DFT results

Mg6La4CuAg (space group Fmm2); r2SCAN; average distance from Cu to its 11 nearest neighbors 3.258 angstrom